Simulation summary

compound  symmetry  theory  shear modulus (Hill average) [GPa]  Young's modulus (Hill average) [GPa]  Poisson's ratio (Hill average)  longitudinal speed of sound in a polycrystal [km/s]  transverse speed of sound in a polycrystal [km/s]
ZrSi2C3  Imm2  GGA-PBEsol  58.14  158.0  0.359  7.917  3.713